Calculated properties

r2SCAN+rVV10 on r2SCAN geometries predicts that one impact of a neutral 25 eV Xe atom on clean W(110) surface (incidence: normal, aim offset: 0.1 Å from the highest W, impact parameters: 0.10 Å (W, top) and 1.48 Å (W, 2.1 Å below top), slab: 0 K, frame: max. force on projectile) (remark: not checked against measurements; one trajectory, not a mean) has an E_pot − E_pot(slab at rest, projectile at ∞) of 15.80 eV.
RPBE on r2SCAN geometries gives one impact of a neutral 25 eV Ar atom on Cl-terminated Si(111) (one Cl per surface Si atom) (at the instant of maximum force on the projectile, normal incidence onto a 0 K slab, aimed 0.1 Å from the highest Si, flight line 0.10 Å from Cl (2.1 Å above the top) and 0.10 Å from Si (at the top)) (remark: not checked against measurements; one trajectory, not a mean) an E_pot − E_pot(slab at rest, projectile at ∞) of 13.70 eV.